{"compound": "monoclinic HfO2", "space_group": "P21/c", "system": "W on Hf's site next to a vacancy of O, charge +1, spin 1/2, on the O site with 4 Hf at a mean 2.20 Å, about C1 symmetry, nucleus: Hf with 7 O at 2.03 to 2.26 Å, 3.55 Å from the atom with the most spin", "method": "PBEsol on HSE06 geometries", "net spin on the atom (in its Voronoi cell) [electrons]": 0.003}
{"compound": "diamond cubic Si", "space_group": "Fd-3m", "system": "V_Si–Bi_Si, charge +1, spin 1, about Cs symmetry, nucleus: Si with 3 Si at 2.34 to 2.36 Å and 1 Bi at 2.74 Å, 4.5 Å from the atom with the most spin, mean of 2 alike", "method": "DD-PBE0 on HSE06 geometries", "remark": "the ground state is unsure", "net spin on the atom (in its Voronoi cell) [electrons]": 0.110}
{"compound": "zincblende SiC", "system": "Zn_Si center, 3C polytype, charge 0, spin 1, about C3v symmetry, nucleus: Si with 4 C at 1.84 to 1.90 Å, 3.74 Å from the atom with the most spin, mean of 3 alike", "method": "r2SCAN on HSE06 geometries", "net spin on the atom (in its Voronoi cell) [electrons]": 0.005}
{"compound": "zincblende Si0.5Ge0.5", "system": "Ni_Si center, an ordered alloy, charge +1, spin 1/2, about C3v symmetry, nucleus: Si with 4 Ge at 2.40 Å, 7.84 Å from the atom with the most spin, mean of 3 alike", "method": "DD-PBE0 on HSE06 geometries", "remark": "sensitive to the k-mesh", "net spin on the atom (in its Voronoi cell) [electrons]": 0.010}
{"compound": "HfSiO4", "space_group": "I4_1/amd", "system": "Y_Hf center, charge 0, spin 1/2, about C1 symmetry, nucleus: Si with 4 O at 1.61 to 1.66 Å, 2.91 Å from the atom with the most spin", "method": "HSE", "remark": "the defect's images may have set the spin's place", "net spin on the atom (in its Voronoi cell) [electrons]": -0.004, "net s spin on the atom (in its PAW sphere) [electrons]": -0.001, "net p spin on the atom (in its PAW sphere) [electrons]": -0.003}
{"compound": "m-ZrO2", "system": "Sc_Zr–Nb_Zr, charge -1, spin 1/2, about C1 symmetry, nucleus: Nb with 7 O at 1.96 to 2.31 Å, part of the defect and with the most spin", "method": "HSE", "net spin on the atom (in its Voronoi cell) [electrons]": 0.768, "net s spin on the atom (in its PAW sphere) [electrons]": 0.006, "net p spin on the atom (in its PAW sphere) [electrons]": 0.007, "net d spin on the atom (in its PAW sphere) [electrons]": 0.749}
{"compound": "wurtzite AlN", "space_group": "P63mc", "system": "Zr on Al's site next to a vacancy of N, charge -1, spin 1/2, about Cs symmetry, nucleus: Zr with 4 N at 2.12 to 2.86 Å, part of the defect and with the most spin", "method": "r2SCAN on HSE06 geometries", "net spin on the atom (in its Voronoi cell) [electrons]": 0.352}
{"compound": "beta-Si3N4", "space_group": "P63/m", "system": "Hg on Si's site, charge 0, spin 1, about Cs symmetry, nucleus: Si with 4 N at 1.72 to 1.73 Å, 1.73 Å from the atom with the most spin", "method": "PBEsol on HSE06 geometries", "net spin on the atom (in its Voronoi cell) [electrons]": 0.003}